Simulation summary

Compound	Symmetry	Functional	Result
PdCa<sub>3</sub>N	Pmma	DFT-r2SCAN	electrons per atom (filled shells, Pd 4d) 9.7; band centre from the Fermi level (filled shells, Pd 4d) -2.52 eV; electrons per atom (filled shells, N 2p) 4.9; band centre from the Fermi level (filled shells, N 2p) -2.26 eV
K2AcPuSe4	P2/m	r²SCAN+rVV10	electrons per atom (filled shells, Pu 5f) 5.3; band centre from the valence band top (filled shells, Pu 5f) -0.66 eV; electrons per atom (filled shells, Se 4p) 4.8; band centre from the valence band top (filled shells, Se 4p) -2.13 eV
rubidium beryllium phosphate	Pna2<sub>1</sub>	DFT-r2SCAN	electrons per atom (filled shells, Rb 4p) 6.0; band centre from the valence band top (filled shells, Rb 4p) -8.57 eV; electrons per atom (filled shells, P 3p) 1.1; band centre from the valence band top (filled shells, P 3p) -5.16 eV; electrons per atom (filled shells, O 2p) 5.1; band centre from the valence band top (filled shells, O 2p) -2.69 eV
RuTa	Pmma	DFT-r2SCAN	electrons per atom (filled shells, Ta 5d) 3.8; band centre from the Fermi level (filled shells, Ta 5d) -3.28 eV; electrons per atom (filled shells, Ru 4d) 7.3; band centre from the Fermi level (filled shells, Ru 4d) -3.29 eV
CrCuFrTe<sub>3</sub>	P2<sub>1</sub>/m	r²SCAN+rVV10	electrons per atom (filled shells, Te 5p) 4.6; band centre from the Fermi level (filled shells, Te 5p) -2.50 eV
C<sub>3</sub>H<sub>9</sub>ClOPdS	P2<sub>1</sub>/c	r²SCAN+rVV10	electrons per atom (filled shells, Pd 4d) 9.0; band centre from the valence band top (filled shells, Pd 4d) -1.60 eV; electrons per atom (filled shells, H 1s) 0.7; band centre from the valence band top (filled shells, H 1s) -5.84 eV; electrons per atom (filled shells, C 2p) 3.4; band centre from the valence band top (filled shells, C 2p) -4.74 eV
Sn<sub>2</sub>V	P6<sub>2</sub>22	DFT-r2SCAN	electrons per atom (filled shells, V 3d) 4.0; band centre from the Fermi level (filled shells, V 3d) -1.51 eV; electrons per atom (filled shells, Sn 5s) 1.5; band centre from the Fermi level (filled shells, Sn 5s) -7.54 eV; electrons per atom (filled shells, Sn 5p) 2.7; band centre from the Fermi level (filled shells, Sn 5p) -3.86 eV
In<sub>4</sub>NiCa	Cmcm	DFT-r2SCAN	electrons per atom (filled shells, Ni 3d) 9.0; band centre from the Fermi level (filled shells, Ni 3d) -1.72 eV; electrons per atom (filled shells, In 5s) 1.2; band centre from the Fermi level (filled shells, In 5s) -5.52 eV; electrons per atom (filled shells, In 5p) 2.2; band centre from the Fermi level (filled shells, In 5p) -3.07 eV
La2Pd4Sb3As	P-4m2	DFT-r2SCAN	electrons per atom (filled shells, La 5d) 2.1; band centre from the Fermi level (filled shells, La 5d) -2.53 eV; electrons per atom (filled shells, La 4f) 0.2; band centre from the Fermi level (filled shells, La 4f) -1.77 eV; electrons per atom (filled shells, Pd 4d) 9.3; band centre from the Fermi level (filled shells, Pd 4d) -3.54 eV
La<sub>6</sub>N<sub>3</sub>S<sub>4</sub>Cl	Pnma	DFT-r2SCAN	electrons per atom (filled shells, La 5d) 1.7; band centre from the valence band top (filled shells, La 5d) -2.40 eV; electrons per atom (filled shells, La 4f) 0.2; band centre from the valence band top (filled shells, La 4f) -1.09 eV; electrons per atom (filled shells, N 2p) 3.9; band centre from the valence band top (filled shells, N 2p) -0.94 eV
Cu<sub>6</sub>YLa<sub>5</sub>	Immm	DFT-r2SCAN	electrons per atom (filled shells, La 5d) 2.4; band centre from the Fermi level (filled shells, La 5d) -1.89 eV; electrons per atom (filled shells, La 4f) 0.2; band centre from the Fermi level (filled shells, La 4f) -1.44 eV; electrons per atom (filled shells, Y 4d) 2.1; band centre from the Fermi level (filled shells, Y 4d) -1.93 eV
Sn<sub>5</sub>BaTe<sub>7</sub>	Cmcm	r²SCAN+rVV10	electrons per atom (filled shells, Ba 5p) 6.0; band centre from the Fermi level (filled shells, Ba 5p) -13.57 eV; electrons per atom (filled shells, Sn 5s) 1.8; band centre from the Fermi level (filled shells, Sn 5s) -6.33 eV; electrons per atom (filled shells, Sn 5p) 2.0; electrons per atom (filled shells, Te 5s) 1.8